{"compound": "trigonal NiPtCrO6", "space_group": "P-31c", "method": "r2SCAN+U", "N(EF) with SOC [per eV per atom]": 0.36}
{"compound": "monoclinic CaCuAs2O7", "space_group": "P21/c", "method": "r2SCAN+U", "maximum spin moment within an atomic sphere [Bohr magnetons]": 0.74, "energy of the lowest competing magnetic order relative to the lowest altermagnetic order [meV per magnetic atom]": -2.7}